When NbW3Co3NiGe4 in Pm is calculated with HSE06, the average DOS within approximately ±0.4 eV of the Fermi level is 0.360 states/eV per atom and the mixing enthalpy with respect to Pm NbW3Ni4Ge4 and Pm NbW3Co4Ge4 is 6.868 meV atom⁻¹.

We ran GGA-PBEsol on the (100) surface of CoPtNi2 in I4/mmm (3.6 Å film) and found that its WF is 5.20 eV.

We ran HSE06 on L12 PtNi3(311) surface (4.3 Å film) (remark: doubtful) and found that its net magnetization is 0.90 μB per atom.

When Na4Y2ScInSe8 in C2/m is calculated with HSE06, the mixing enthalpy with respect to P2/m Na2YScSe4 and P2/m Na2YInSe4 is 4.021 meV atom⁻¹.